With HSE06 + SOC, we obtain for the GaAs/GaP heterojunction, (001) orientation, at the in-plane lattice constant of In0.0625Al0.9375P a conduction-band offset (GaP minus GaAs) of 0.00787 eV, a valence-band offset (GaAs minus GaP) of 0.620 eV, a calculated band gap of GaAs of 1.44 eV and a calculated band gap of GaP of 2.07 eV. With HSE06 + SOC, we obtain for the GaAs1−xPx (x = 0.6875)/AlxGa1−xP (x = 0.6875) heterojunction, (001) orientation, at the in-plane lattice constant of AlP a conduction-band offset (Al0.6875Ga0.3125P minus GaAs0.3125P0.6875) of -0.430 eV, a valence-band offset (GaAs0.3125P0.6875 minus Al0.6875Ga0.3125P) of 0.655 eV, a calculated band gap of GaAs0.3125P0.6875 of 2.00 eV and a calculated band gap of Al0.6875Ga0.3125P of 2.22 eV. With HSE06 + SOC, we obtain for the ZnxCd1−xSe (x = 0.3125)/Hg0.4375Zn0.25Cd0.125Mg0.1875Se heterojunction, (001) orientation, at the in-plane lattice constant of InP a conduction-band offset (Hg0.4375Zn0.25Cd0.125Mg0.1875Se minus Zn0.3125Cd0.6875Se) of -0.359 eV, a valence-band offset (Zn0.3125Cd0.6875Se minus Hg0.4375Zn0.25Cd0.125Mg0.1875Se) of -0.120 eV, a calculated band gap of Zn0.3125Cd0.6875Se of 1.56 eV and a calculated band gap of Hg0.4375Zn0.25Cd0.125Mg0.1875Se of 1.08 eV. With HSE06 + SOC, we obtain for the InxGa1−xAs (x = 0.0625)/In0.0625Ga0.9375As0.75Sb0.25 heterojunction, (001) orientation, at the in-plane lattice constant of GaAs a conduction-band offset (In0.0625Ga0.9375As0.75Sb0.25 minus In0.0625Ga0.9375As) of 0.0525 eV, a valence-band offset (In0.0625Ga0.9375As minus In0.0625Ga0.9375As0.75Sb0.25) of -0.382 eV, a calculated band gap of In0.0625Ga0.9375As of 1.19 eV and a calculated band gap of In0.0625Ga0.9375As0.75Sb0.25 of 0.862 eV. With HSE06 + SOC, we obtain for the MgS1−xSex (x = 0.6875)/Cd0.875Mg0.125S0.3125Se0.6875 heterojunction, (001) orientation, at the in-plane lattice constant of InP a conduction-band offset (Cd0.875Mg0.125S0.3125Se0.6875 minus MgS0.3125Se0.6875) of -1.22 eV, a valence-band offset (MgS0.3125Se0.6875 minus Cd0.875Mg0.125S0.3125Se0.6875) of -0.694 eV, a calculated band gap of MgS0.3125Se0.6875 of 3.65 eV and a calculated band gap of Cd0.875Mg0.125S0.3125Se0.6875 of 1.74 eV. With HSE06 + SOC, we obtain for the AlxGa1−xN (x = 0.625)/AlxGa1−xN (x = 0.6875) heterojunction, (10−10) orientation, at the in-plane lattice constant of Al0.6875Ga0.3125N a conduction-band offset (Al0.6875Ga0.3125N minus Al0.625Ga0.375N) of 0.0736 eV, a calculated band gap of Al0.625Ga0.375N of 4.64 eV and a calculated band gap of Al0.6875Ga0.3125N of 4.77 eV. Calculations on GaAs/In0.375Ga0.625P on In0.375Ga0.625P(001) with HSE06 + SOC yield a conduction-band offset (In0.375Ga0.625P minus GaAs) of 0.198 eV, a valence-band offset (GaAs minus In0.375Ga0.625P) of 0.505 eV, a calculated band gap of GaAs of 1.36 eV and a calculated band gap of In0.375Ga0.625P of 2.06 eV. With HSE06 + SOC, we obtain for In0.5Ga0.5P/In0.5Al0.375Ga0.125As0.9375P0.0625 on GaAs(001) a conduction-band offset (In0.5Al0.375Ga0.125As0.9375P0.0625 minus In0.5Ga0.5P) of -0.174 eV, a valence-band offset (In0.5Ga0.5P minus In0.5Al0.375Ga0.125As0.9375P0.0625) of -0.403 eV, a calculated band gap of In0.5Ga0.5P of 1.94 eV and a calculated band gap of In0.5Al0.375Ga0.125As0.9375P0.0625 of 1.36 eV. Calculations on the InxGa1−xAs (x = 0.5)/ZnxCd1−xSe (x = 0.5) heterojunction, (110) orientation, at the in-plane lattice constant of InP with HSE06 + SOC (remark: this method failed a lab check: barrier for electrons) yield a conduction-band offset (Zn0.5Cd0.5Se minus In0.5Ga0.5As) of 0.183 eV. Calculations on the InAs/In0.8125Ga0.1875As0.8125P0.1875 heterojunction, (001) orientation, at the in-plane lattice constant of InAs with HSE06 + SOC yield a conduction-band offset (In0.8125Ga0.1875As0.8125P0.1875 minus InAs) of 0.0971 eV, a valence-band offset (InAs minus In0.8125Ga0.1875As0.8125P0.1875) of -0.0140 eV, a calculated band gap of InAs of 0.300 eV and a calculated band gap of In0.8125Ga0.1875As0.8125P0.1875 of 0.383 eV. With HSE06 + SOC, we obtain for In0.5Ga0.5P/In0.0625Al0.3125Ga0.625As0.5P0.5 on GaAs(001) a conduction-band offset (In0.0625Al0.3125Ga0.625As0.5P0.5 minus In0.5Ga0.5P) of 0.0793 eV, a valence-band offset (In0.5Ga0.5P minus In0.0625Al0.3125Ga0.625As0.5P0.5) of -0.131 eV, a calculated band gap of In0.5Ga0.5P of 1.94 eV and a calculated band gap of In0.0625Al0.3125Ga0.625As0.5P0.5 of 1.89 eV. With a dielectric-dependent hybrid + SOC, we obtain for the LaxY1−xInO3 (x = 0.5)/SrxPb1−xSnO3 (x = 0.5) heterojunction, (001) orientation, at the in-plane lattice constant of Sr0.5Pb0.5SnO3 (remark: this method failed a lab check: barrier for electrons) a conduction-band offset (Sr0.5Pb0.5SnO3 minus La0.5Y0.5InO3) of -1.21 eV. With HSE06 + SOC, we obtain for the AlxGa1−xAs (x = 0.125)/Al0.5625Ga0.4375As0.6875Sb0.3125 heterojunction, (001) orientation, at the in-plane lattice constant of GaAs a conduction-band offset (Al0.5625Ga0.4375As0.6875Sb0.3125 minus Al0.125Ga0.875As) of 0.210 eV, a valence-band offset (Al0.125Ga0.875As minus Al0.5625Ga0.4375As0.6875Sb0.3125) of -0.298 eV, a calculated band gap of Al0.125Ga0.875As of 1.44 eV and a calculated band gap of Al0.5625Ga0.4375As0.6875Sb0.3125 of 1.35 eV. With a dielectric-dependent hybrid + SOC, we obtain for the Ba0.5Pb0.5Zr0.25Hf0.75O3/SrZrO3 heterojunction, (001) orientation, at the in-plane lattice constant of SrZrO3 (remark: this method failed a lab check: barrier for electrons) a conduction-band offset (SrZrO3 minus Ba0.5Pb0.5Zr0.25Hf0.75O3) of 0.804 eV. In the lab, the interface of GaSb with AlSb shows a conduction band offset of 0.5 eV (AlSb's edge is the higher, superlattice) and a valence band offset of 0.4 eV (in size, superlattice, photoemission). Calculations on the AlSb/GaSb heterojunction, (110) orientation, at the in-plane lattice constant of In0.33Al0.67Sb with HSE06 + SOC yield a conduction-band offset (GaSb minus AlSb) of -0.825 eV, a valence-band offset (AlSb minus GaSb) of -0.490 eV, a calculated band gap of AlSb of 1.40 eV and a calculated band gap of GaSb of 0.0861 eV. Calculations on the β-Al1.25In0.25Ga0.5O3/β-Ga2O3 heterojunction, (−201) orientation, at the in-plane lattice constant of β-AlGaO3 with a dielectric-dependent hybrid + SOC yield a conduction-band offset (β-Ga2O3 minus β-Al1.25In0.25Ga0.5O3) of -0.734 eV, a calculated band gap of β-Al1.25In0.25Ga0.5O3 of 6.07 eV and a calculated band gap of β-Ga2O3 of 5.24 eV. With HSE06 + SOC, we obtain for the Si1−xGex (x = 0.6875)/Si heterojunction, (001) orientation, at the in-plane lattice constant of Si0.40625Ge0.59375 a conduction-band offset (Si minus Si0.3125Ge0.6875) of -0.613 eV, a valence-band offset (Si0.3125Ge0.6875 minus Si) of 0.410 eV, a calculated band gap of Si0.3125Ge0.6875 of 0.935 eV and a calculated band gap of Si of 0.732 eV. Calculations on Ge/Si0.75Ge0.125Sn0.125 on Si(001) with HSE06 + SOC yield a conduction-band offset (Si0.75Ge0.125Sn0.125 minus Ge) of -0.385 eV, a valence-band offset (Ge minus Si0.75Ge0.125Sn0.125) of 0.460 eV, a calculated band gap of Ge of 0.455 eV and a calculated band gap of Si0.75Ge0.125Sn0.125 of 0.530 eV. Calculations on the In0.1875Ga0.8125P0.8125Sb0.1875/AlAs heterojunction, (001) orientation, at the in-plane lattice constant of In0.4375Ga0.5625P with HSE06 + SOC yield a conduction-band offset (AlAs minus In0.1875Ga0.8125P0.8125Sb0.1875) of -0.242 eV, a valence-band offset (In0.1875Ga0.8125P0.8125Sb0.1875 minus AlAs) of 0.479 eV, a calculated band gap of In0.1875Ga0.8125P0.8125Sb0.1875 of 1.71 eV and a calculated band gap of AlAs of 1.94 eV. Calculations on AlSb/GaAs0.0625Sb0.9375 on InAs(001) with HSE06 + SOC yield a conduction-band offset (GaAs0.0625Sb0.9375 minus AlSb) of -0.464 eV, a valence-band offset (AlSb minus GaAs0.0625Sb0.9375) of -0.408 eV, a calculated band gap of AlSb of 1.42 eV and a calculated band gap of GaAs0.0625Sb0.9375 of 0.548 eV. In experiments on the interface of AlN with GaN (zincblende), the conduction band offset is 1.4 eV (in size, at Gamma point). With HSE06 + SOC, we obtain for the GaN/AlN heterojunction, (0001) orientation, at the in-plane lattice constant of AlN a conduction-band offset (AlN minus GaN) of 1.42 eV, a calculated band gap of GaN of 3.32 eV and a calculated band gap of AlN of 5.64 eV. With HSE06 + SOC, we obtain for the Si1−xGex (x = 0.03125)/Si1−xGex (x = 0.625) heterojunction, (001) orientation, at the in-plane lattice constant of Si0.5Ge0.5 a conduction-band offset (Si0.375Ge0.625 minus Si0.96875Ge0.03125) of 0.519 eV, a valence-band offset (Si0.96875Ge0.03125 minus Si0.375Ge0.625) of -0.385 eV, a calculated band gap of Si0.96875Ge0.03125 of 0.801 eV and a calculated band gap of Si0.375Ge0.625 of 0.936 eV. With HSE06 + SOC, we obtain for the InxGa1−xP (x = 0.125)/Al0.8125Ga0.1875As0.25P0.75 heterojunction, (001) orientation, at the in-plane lattice constant of GaP a conduction-band offset (Al0.8125Ga0.1875As0.25P0.75 minus In0.125Ga0.875P) of -0.437 eV, a valence-band offset (In0.125Ga0.875P minus Al0.8125Ga0.1875As0.25P0.75) of 0.313 eV, a calculated band gap of In0.125Ga0.875P of 2.11 eV and a calculated band gap of Al0.8125Ga0.1875As0.25P0.75 of 1.98 eV. Calculations on the Al0.0625Ga0.9375P0.375Sb0.625/GaP1−xSbx (x = 0.75) heterojunction, (001) orientation, at the in-plane lattice constant of InP with HSE06 + SOC yield a conduction-band offset (GaP0.25Sb0.75 minus Al0.0625Ga0.9375P0.375Sb0.625) of -0.0433 eV, a valence-band offset (Al0.0625Ga0.9375P0.375Sb0.625 minus GaP0.25Sb0.75) of -0.166 eV, a calculated band gap of Al0.0625Ga0.9375P0.375Sb0.625 of 1.07 eV and a calculated band gap of GaP0.25Sb0.75 of 0.858 eV. With HSE06 + SOC, we obtain for Zn0.5625Cd0.25Mg0.1875Te/CdSe0.875Te0.125 on GaSb(001) a conduction-band offset (CdSe0.875Te0.125 minus Zn0.5625Cd0.25Mg0.1875Te) of -1.16 eV, a valence-band offset (Zn0.5625Cd0.25Mg0.1875Te minus CdSe0.875Te0.125) of 0.514 eV, a calculated band gap of Zn0.5625Cd0.25Mg0.1875Te of 1.88 eV and a calculated band gap of CdSe0.875Te0.125 of 1.23 eV. With HSE06 + SOC, we obtain for InP/In0.8125Al0.1875As0.375P0.625 on InP(001) a conduction-band offset (In0.8125Al0.1875As0.375P0.625 minus InP) of 0.0779 eV, a valence-band offset (InP minus In0.8125Al0.1875As0.375P0.625) of -0.0967 eV, a calculated band gap of InP of 1.38 eV and a calculated band gap of In0.8125Al0.1875As0.375P0.625 of 1.37 eV. With a dielectric-dependent hybrid + SOC, we obtain for β-Al1.5In0.25Ga0.25O3/β-Al1.5Ga0.5O3 on β-AlGaO3(−201) a conduction-band offset (β-Al1.5Ga0.5O3 minus β-Al1.5In0.25Ga0.25O3) of 0.255 eV, a calculated band gap of β-Al1.5In0.25Ga0.25O3 of 6.39 eV and a calculated band gap of β-Al1.5Ga0.5O3 of 6.93 eV. Calculations on the MgxZn1−xO (x = 0.25)/ZnO heterojunction, (0001) orientation, at the in-plane lattice constant of ZnO with HSE06 + SOC yield a conduction-band offset (ZnO minus Mg0.25Zn0.75O) of -0.362 eV, a calculated band gap of Mg0.25Zn0.75O of 3.04 eV and a calculated band gap of ZnO of 2.47 eV. Calculations on the KNbO3/BaTiO3 heterojunction, (001) orientation, at the in-plane lattice constant of BaHf0.5Ti0.5O3 with a dielectric-dependent hybrid + SOC (remark: this method failed a lab check: barrier for electrons) yield a conduction-band offset (BaTiO3 minus KNbO3) of 0.316 eV. Calculations on GaSb/In0.0625Ga0.9375As0.3125Sb0.6875 on GaSb(001) with HSE06 + SOC yield a conduction-band offset (In0.0625Ga0.9375As0.3125Sb0.6875 minus GaSb) of -0.328 eV, a valence-band offset (GaSb minus In0.0625Ga0.9375As0.3125Sb0.6875) of 0.0401 eV, a calculated band gap of GaSb of 0.589 eV and a calculated band gap of In0.0625Ga0.9375As0.3125Sb0.6875 of 0.301 eV. With HSE06 + SOC, we obtain for the InxGa1−xSb (x = 0.125)/GaSb heterojunction, (001) orientation, at the in-plane lattice constant of In0.125Ga0.875Sb a conduction-band offset (GaSb minus In0.125Ga0.875Sb) of 0.0831 eV, a valence-band offset (In0.125Ga0.875Sb minus GaSb) of -0.0219 eV, a calculated band gap of In0.125Ga0.875Sb of 0.416 eV and a calculated band gap of GaSb of 0.477 eV. With HSE06 + SOC, we obtain for the MgS1−xSex (x = 0.4375)/CdxMg1−xSe (x = 0.5) heterojunction, (001) orientation, at the in-plane lattice constant of InP a conduction-band offset (Cd0.5Mg0.5Se minus MgS0.5625Se0.4375) of -0.794 eV, a valence-band offset (MgS0.5625Se0.4375 minus Cd0.5Mg0.5Se) of -0.692 eV, a calculated band gap of MgS0.5625Se0.4375 of 3.81 eV and a calculated band gap of Cd0.5Mg0.5Se of 2.33 eV.